crystal, space group, method, bulk modulus B [GPa]
NiCdC6N6, Fm-3m, PBEsol, 49